Computed values

Task: estimate the r²SCAN+SOC result for CaLaAlGaSi2 (space group C2/m).
Answer: D(E) averaged from about 0.4 eV below to about 0.4 eV above EF 0.398 states/eV per atom